gaseous Te(vinyl)2, name: divinyltellurium by binary-encounter-Bethe (BEB) theory on G0W0 levels//ωB97X-D3(BJ) (remark: not checked against measurements) -> electron-impact ionization rate coefficient (Maxwellian electrons, kT = 2 eV) 1.1e-15 m³/s, electron-impact ionization rate coefficient (Maxwellian electrons, kT = 3 eV) 6.4e-15 m³/s, electron-impact ionization rate coefficient (Maxwellian electrons, kT = 5 eV) 3.2e-14 m³/s, electron-impact ionization rate coefficient (Maxwellian electrons, kT = 10 eV) 1.4e-13 m³/s
gaseous BaBr, name: barium monobromide by binary-encounter-Bethe (BEB) theory on G0W0 levels//ωB97X-D3(BJ) (remark: not checked against measurements; too low, as an outer core shell is left out) -> electron-impact ionization rate coefficient (Maxwellian electrons, kT = 2 eV) 5.8e-15 m³/s, electron-impact ionization rate coefficient (Maxwellian electrons, kT = 3 eV) 1.9e-14 m³/s, electron-impact ionization rate coefficient (Maxwellian electrons, kT = 5 eV) 5.7e-14 m³/s, electron-impact ionization rate coefficient (Maxwellian electrons, kT = 10 eV) 1.5e-13 m³/s